Computed values

HfZrSn2S8 in P2/m by LDA (remark: doubtful: it includes the strain energy of another functional's geometry) → E_form -1.03 eV per atom
BiTeSe4 in P-1, No. 2, two-dimensional crystal, 1-layer by HSE06+D3(BJ) (remark: doubtful: it includes the strain energy of another functional's geometry) → E_form 0.17 eV per atom
Cd3ZnSTe3 in R3m, No. 160 by HSE06 → E_form -0.60 eV per atom
Ta2PtSe6 in C2/m, No. 12 by rVV10 → E_form -0.62 eV per atom
Ni3Co3Fe2B4 in Amm2, No. 38 by MACE-MPA-0 (machine-learned potential) → E_form -0.26 eV per atom
Sn3Ge5Si4 in Pm, No. 6 by HSE06 → E_form 0.09 eV per atom
Bi2Sb2Te3 in R-3m by LDA (remark: doubtful: it includes the strain energy of another functional's geometry) → E_form -0.06 eV per atom
PtCa2As2 in C2/m, No. 12 by r²SCAN → E_form -1.13 eV per atom